Crystal; Symmetry; System; Method; Remark; Result
tetragonal Sc₂ZnPb; P4/mmm, #123; +4.5% [100] uniaxial strain, lateral dimensions fixed; DFT-LDA; -; "D(E) averaged from about 0.2 eV below to about 0.2 eV above E_F 0.742 states/eV per atom; average band velocity magnitude at E_F 3.004 10⁵ m/s"
cubic Ta₆AgAl; Pm3̄, #200; -0.75% biaxial strain parallel to (001); SCAN; -; D(E) averaged from about 0.2 eV below to about 0.2 eV above E_F 1.244 states/eV per atom
orthorhombic TiWO₅; Amm2, #38; under uniaxial strain of +4.5% in the [001] direction; revPBE; doubtful; D(E) averaged from about 0.2 eV below to about 0.2 eV above E_F 0.079 states/eV per atom
trigonal NbZr₂O₆; P3̄m1, #164; -; GGA-PBE; -; D(E) averaged from about 0.2 eV below to about 0.2 eV above E_F 0.667 states/eV per atom